Simulation summary

- Ti2Zr2GeSi (P4mm), neutral Si(Ge) center, 24-site supercell: HSEsol density of states N(E) averaged over approximately EF ± 0.4 eV 0.632 states/eV per atom
- Pt2IrMn (P4/mmm), Cu(Ir) center, 1 out of 8: HISS density of states N(E) averaged over approximately EF ± 0.4 eV 0.468 states/eV per atom, spin polarisation in the vicinity of the Fermi level 0.86 %, net μ_spin per cell 1.258 μB, largest local spin magnetic moment μ_spin 4.429 μB
- Mg2MnCoNi4N2 (I4/mmm): r²SCAN (remark: not the ground state) density of states N(E) averaged over approximately EF ± 0.4 eV 0.514 states/eV per atom, spin polarisation in the vicinity of the Fermi level -22.23 %, isotropic shear modulus μ (Hill approximation) 79.57 GPa, enthalpy of mixing ΔH_mix from the P4/mmm end members MgCoNi2N and MgMnNi2N 5.335 meV/atom, transverse sound velocity vt of the polycrystalline aggregate 3.547 km s⁻¹, Debye temperature from elastic constants 527.6 K
- Al6Cu3Ni2Pt (Fmm2): HSE density of states N(E) averaged over approximately EF ± 0.4 eV 0.184 states/eV per atom
- PtNbSi (Pnma): r²SCAN density of states N(E) averaged over approximately EF ± 0.4 eV 0.527 states/eV per atom
- CaCu2Zn2 (I4/mmm): GGA-PBEsol density of states N(E) averaged over approximately EF ± 0.4 eV 0.439 states/eV per atom
- ThNiAl (P31m), Pb substituting for Al, 1 in 9: r²SCAN-L density of states N(E) averaged over approximately EF ± 0.4 eV 0.587 states/eV per atom
- Cu4PdSb (F-43m), neutral Pd(Sb) center, 24-site supercell: r²SCAN+SOC density of states N(E) averaged over approximately EF ± 0.4 eV 0.397 states/eV per atom
- Al3Cu2Rh (P-3m1): SCAN+rVV10 density of states N(E) averaged over approximately EF ± 0.4 eV 0.243 states/eV per atom
- Zr4N3 (P-1), O substituting for N (site 1 of 2), 1 in 12: HSEsol density of states N(E) averaged over approximately EF ± 0.4 eV 0.311 states/eV per atom
- NaBa3Ru2O9 (P-3m1), neutral Na interstitial, 30-atom cell: r²SCAN+SOC density of states N(E) averaged over approximately EF ± 0.4 eV 0.575 states/eV per atom
- V2Nb2C3 (R3m), B(C) center (site 1 of 3), 1 out of 12: r²SCAN-L density of states N(E) averaged over approximately EF ± 0.4 eV 0.604 states/eV per atom
- Al3FeSi2 (Pbcn), Zn(Fe) center, 1 out of 4: WC density of states N(E) averaged over approximately EF ± 0.4 eV 0.297 states/eV per atom
- B2 AlFe, Pt(Fe) center, dopant: Pt, 25%: r²SCAN-L (remark: doubtful: the result may owe much to the strain of another method's geometry) density of states N(E) averaged over approximately EF ± 0.4 eV 0.948 states/eV per atom, spin polarisation in the vicinity of the Fermi level -43.06 %, net μ_spin per cell 4.605 μB, largest local spin magnetic moment μ_spin 1.729 μB
- Al3InB4As8 (Cm), P(As) center (site 7 of 8), 1 out of 24: r²SCAN+SOC density of states N(E) averaged over approximately EF ± 0.4 eV 0.064 states/eV per atom
- Pd3Ca4Sb8 (P-4m2), Au(Pd) center (site 2 of 3), 1 out of 6: r²SCAN density of states N(E) averaged over approximately EF ± 0.4 eV 0.580 states/eV per atom
- PtTiSi (P63mc): vdW-DF2 density of states N(E) averaged over approximately EF ± 0.4 eV 0.543 states/eV per atom
- Bi2AgPd9 (P4/mmm): HSE12 density of states N(E) averaged over approximately EF ± 0.4 eV 0.299 states/eV per atom
- YMnAlS4 (Imma), neutral Y vacancy, 28-atom cell: GGA-PBEsol (remark: not the ground state) density of states N(E) averaged over approximately EF ± 0.4 eV 0.261 states/eV per atom, spin polarisation in the vicinity of the Fermi level 75.20 %, net μ_spin per cell 16.81 μB, largest local spin magnetic moment μ_spin 3.774 μB
- TaW2MoAs6 (Cm), neutral W vacancy (8-fold site), 30-atom cell: LDA density of states N(E) averaged over approximately EF ± 0.4 eV 0.446 states/eV per atom
- Al3Cu2 (P-3m1), Be(Al) center (6-fold site), 1 out of 18: HSE12s density of states N(E) averaged over approximately EF ± 0.4 eV 0.226 states/eV per atom
- Y8CP3Se3 (R-3m), Zr(Y) center (6-fold site), 1 out of 16: optB88-vdW density of states N(E) averaged over approximately EF ± 0.4 eV 0.490 states/eV per atom
- Pd3YBa2Sb4 (C222), Sn(Sb) center (site 2 of 3), 1 out of 12: GGA-PBEsol density of states N(E) averaged over approximately EF ± 0.4 eV 0.388 states/eV per atom
- InSc3O (Pm-3m), neutral V(In) center, 35-site supercell: HSE12s density of states N(E) averaged over approximately EF ± 0.4 eV 0.598 states/eV per atom